With HISS + transition-state theory with a kT/h prefactor, we obtain for Si dangling-bond defect backed by Ge, O and Si, one each, near the interface of HfO2/SiO2 on Si0.5Ge0.5(001) strained to Si (0.4 Å into the Si0.5Ge0.5 from interface 4, the lower (001) face of Si0.5Ge0.5 against SiO2, total charge 0, reaction: Si• + H2O → Si-OH + H) (remark: one path at one site in one model; the molecule starts bonded to another atom; the released atom ends up bonded, not free; not checked against measurements) a decadic logarithm of the forward rate constant in 1/s, corrected for zero-point energy, at 125 °C of -4.6 and a decadic logarithm of the forward rate constant in 1/s, corrected for zero-point energy, at 400 °C of 2.8.
Calculations on the reaction 1.085 W(s) + O3(g) → 0.06383 W17O47(s) with RPBE//rev-vdW-DF2 (remark: not checked against measurements) yield a ΔEel for the reaction of -9.61 eV, a ΔG_rxn (200 °C, each gas at 1 bar) of -8.60 eV, a ΔG_rxn (300 °C, each gas at 1 bar) of -8.40 eV and a ΔG_rxn (400 °C, each gas at 1 bar) of -8.21 eV.
Calculations on Mn replacing Si at the (101) twin boundary in C54-phase TiSi2 (one impurity atom per 0.80 nm², a being the shortest cell edge and c the longest) with RPBE (remark: not checked against measurements) yield an effect of solute on work of separation, per solute atom, Rice-Wang (positive = cohesion-enhancing, negative = embrittling), ground-state solute site on either fracture surface of -0.48 eV.
With harmonic transition-state theory on rev-vdW-DF2, we obtain for Ir(CH2CHCH2)3* dissociation to Ir(CH2CHCH2)2(CH2CCH2)* + H* on NH/Ir(111) with 5.6 NH species/nm² (surface cell area 1.61 nm²) (remark: this method missed its lab check on clean surfaces' barriers; the layer has a lower arrangement that the search missed; the search may have missed a lower arrangement of the layer; may be too fast, as any rise to the separated fragments isn't counted) a log10 of the rate constant of the forward reaction in s⁻¹ at 200 °C of 4.7, a log10 of the rate constant of the forward reaction in s⁻¹ at 300 °C of 6.0 and a log10 of the rate constant of the forward reaction in s⁻¹ at 400 °C of 7.0.